MACE-MPA-0 (machine-learned potential) predicts that a neutral O-site vacancy in Cu3SrO4 in P4/mmm (32-atom cell, μi = μi(pure element)) has an E_f of 2.35 eV. HSE06 gives a neutral La-site vacancy in Zn2Ni4La in I4/mmm (28-atom cell, μi = μi(pure element)) (remark: doubtful: it includes the strain energy of another functional's geometry) an E_f of 3.90 eV. HSE06 predicts that a neutral In vacancy in In2PAs in P3m1 (36-atom cell, from the pure elements) (remark: doubtful: it includes the strain energy of another functional's geometry) has an E_f of 1.56 eV. PET-OMat-S (machine-learned potential) gives a neutral Ga antisite on the Sc site in Ga4V2Sc in I4/mmm (28-atom cell, μi = μi(pure element)) an E_f of 2.65 eV. r2SCAN predicts that a neutral Se vacancy in AgPbSeF in P4/nmm (32-atom cell, from the pure elements) has an E_f of 2.11 eV. PBEsol predicts that a neutral H interstitial in PbScIO6 in P312 (27-atom cell, μi = μi(pure element)) has an E_f of -0.51 eV. MACE-MPA-0 (machine-learned potential) gives a neutral Bi antisite on the Cu site in BiCuAgO4 in Imma (28-atom cell, μi = μi(pure element)) an E_f of -1.14 eV. SCAN+rVV10 gives a neutral Br-on-Au antisite in Fr4AuBr3 in Cmmm (32-atom cell, from the pure elements) (remark: doubtful: it includes the strain energy of another functional's geometry) an E_f of -3.62 eV. HSE06 predicts that a neutral W vacancy (8-fold site) in TaW2Mo4 in I4mm (35-atom cell, from the pure elements) (remark: doubtful: it includes the strain energy of another functional's geometry) has an E_f of 4.84 eV. SOGGA gives a neutral Ca vacancy in CaRu2P2 in I4/mmm (25-atom cell, from the pure elements) (remark: doubtful: it includes the strain energy of another functional's geometry) an E_f of 3.52 eV. OFR2 gives a neutral H interstitial in CuSr2Si in R3m (28-atom cell, μi = μi(pure element)) (remark: doubtful: it includes the strain energy of another functional's geometry) an E_f of -0.41 eV. rev-vdW-DF2 predicts that a neutral O interstitial in Cd6SeTe5 in P1 (24-atom cell, from the pure elements) (remark: doubtful: it includes the strain energy of another functional's geometry) has an E_f of -0.33 eV. r²SCAN+rVV10 predicts that a neutral O vacancy in CrOF3 in P41 (40-atom cell, from the pure elements) has an E_f of 1.10 eV. PBEsol predicts that a neutral Ni-site vacancy in CuNi3Y2 in P6_3/mmc (36-atom cell, μi = μi(pure element)) has an E_f of 2.17 eV. HSE06 predicts that a neutral Cu-site vacancy (site 3 of 3) in Ga3ZnCu4Ca2 in P-4m2 (30-atom cell, μi = μi(pure element)) (remark: doubtful: it includes the strain energy of another functional's geometry) has an E_f of 0.48 eV. rev-vdW-DF2 gives a neutral Zr-site vacancy in Al3Au2IrZrHf2 in Amm2 (36-atom cell, μi = μi(pure element)) (remark: doubtful: it includes the strain energy of another functional's geometry) an E_f of 3.50 eV. LDA predicts that a neutral B-site vacancy in GaBP2 in Pmc2_1 (32-atom cell, μi = μi(pure element)) (remark: doubtful: it includes the strain energy of another functional's geometry) has an E_f of 2.72 eV. rVV10 predicts that a neutral Se antisite on the S site (site 2 of 2) in ZrHf3S2Se6 in P3m1 (36-atom cell, μi = μi(pure element)) has an E_f of 0.62 eV. PET-OMAD-S (machine-learned potential) gives a neutral Zn antisite on the Ge site in SnZn2Ru4Ge in P4/mmm (32-atom cell, μi = μi(pure element)) an E_f of 1.35 eV. optB88-vdW gives a neutral Te-site vacancy (site 1 of 3) in Cd8Se3Te5 in Cm (32-atom cell, μi = μi(pure element)) (remark: doubtful: it includes the strain energy of another functional's geometry) an E_f of 1.96 eV. r2SCAN predicts that a neutral C-on-S antisite in V4ZnC2S in P-6m2 (32-atom cell, from the pure elements) has an E_f of 1.24 eV. SCAN+rVV10 predicts that a neutral Ti antisite on the Y site (site 1 of 2) in Ga12TiY3 in P4/mmm (32-atom cell, μi = μi(pure element)) (remark: doubtful: it includes the strain energy of another functional's geometry) has an E_f of 1.22 eV. r2SCAN predicts that a neutral Zr-site vacancy in ZrMg3 in P4/mmm (Zr-rich limit, 48-atom supercell) has an E_f of 2.12 eV. PBEsol gives a neutral Al-site vacancy (next to 4 As) in Al2Ga2PAs3 in Amm2 (32-atom cell, μi = μi(pure element)) an E_f of 3.58 eV.